DFT results

r2SCAN predicts that barium titanium nitride (BaTiN2) [P4/nmm] has a calculated electronic band gap of 1.00 eV. r2SCAN+U gives CaMoF6 [R-3] a calculated electronic band gap of 1.91 eV.